Simulation summary

Q: What does r²SCAN+rVV10 give for one HF molecule in a-Si:H supercell of composition H₁₂Si₁₀₈ (hydrogen atomic fraction 10%) (guest in the ring of 7 Si forming one cell's bottleneck, centered 1.93 Å from the nearest atom of the guest-free glass, with a closest H–Si contact of 1.87 Å) (remark: a learned potential made the glass; for the intact gas, which may also react with the glass)?
A: The hopping distance for the barrier crossing is 5.0 Å, the largest shift in position of a glass atom from before to after the hop is 0.6 Å, the energy barrier for that single jump from its higher-energy side at coarser settings is 1.14 eV and the activation energy for that single hop out of the deeper well (coarser computational settings) is 2.31 eV.

Q: What does r²SCAN+rVV10 give for one Cl2 molecule in PSG with a 1:8 P:Si atomic ratio (modeled as Si₃₂P₄O₇₄) (at the migration bottleneck of one glass model, inside a ring with 9 Si, 1 P and 10 O members, centred 1.9 Å from the nearest atom before gas insertion, tightest contact 2.76 Å from guest Cl to host O) (remark: the glass is a bond-switching model)?
A: The hopping distance for the barrier crossing is 3.8 Å, the largest shift in position of a glass atom from before to after the hop is 0.7 Å, the energy barrier for that single jump from its higher-energy side at coarser settings is 0.25 eV and the activation energy for that single hop out of the deeper well (coarser computational settings) is 1.56 eV.